DFT results

Compound; Case; Method; Remark; Result
HfO2 (amorphous, 6.7 surface F per nm²); reaction F* + MoOCl4 → Cl* + MoOFCl3, 1.19 nm² cell, gas at 10 Pa; transition-state theory on r2SCAN+rVV10; "this method missed its lab check on sticking probabilities; one patch of a glass that a learned potential made; the slab has a lower form; with estimated vibrations"; "Arrhenius activation energy of the reaction from the adsorbed state (250 °C) 1.21 eV; log10 of the prefactor of the reaction from the adsorbed state in s⁻¹ (250 °C) 12.8; log10 of the rate constant of the reaction from the adsorbed state in s⁻¹ (250 °C) 1.2; log10 of the reverse rate constant in s⁻¹ (250 °C) 3.1; log10 of the reaction probability per collision (250 °C) -1.6"
clean TiN(100); "reaction [C4H9S]* + AlH3(NMe3) → H* + [C4H9S]AlH2(NMe3) (AlH3(NMe3) = trihydrido(trimethylamine)aluminium) at a full inhibitor layer of butanethiol (bound by BuSH → C4H9S* + ½ H2; 5.6 per nm²), less one molecule per cell,, 1.78 nm² cell"; r2SCAN+rVV10; "not checked against measurements; from a constrained structure, not a true saddle; the products lie above the transition state; the reference layer relaxed to a lower form; the top may be a constrained point on the way into the layer"; transition-state energy (relative to the separated reactants) 0.06 eV
methylated amorphous SiO2 (a model of SiOCH), with 2.8 Si-CH3 and 1.4 OH per nm², carrying the product of O-H* + CoCp(CO)2 → O-Co(CO)2* + CpH; H2 adsorbed, 1.45 nm² cell, gas at 10 Pa; transition-state theory on r2SCAN+rVV10; "not checked against measurements; a structure isn't fully relaxed; one patch of a glass that a learned potential made; the slab may have a lower form"; log10 of the equilibrium fractional coverage by the intact molecule, ignoring reactions (250 °C) -8.5
clean Ru(0001); "tricarbonyl(trimethylenemethane)ruthenium adsorbed on a full inhibitor layer of 1-octanethiol (bound by OctSH → C8H17S* + ½ H2; 5.7 per nm²), 1.57 nm² cell"; rev-vdW-DF2//r2SCAN+rVV10; not checked against measurements; molecular adsorption energy (negative if bound) -0.26 eV
clean W(110); "H2 adsorbed on a full inhibitor layer of methanethiol (bound by MeSH → CH3S* + ½ H2; 8.1 per nm²), 1.48 nm² cell, gas at 10 Pa"; transition-state theory on r2SCAN+rVV10; this method missed its lab check on layers' densities and losses; log10 of the equilibrium fractional coverage by the intact molecule, ignoring reactions (250 °C) -8.0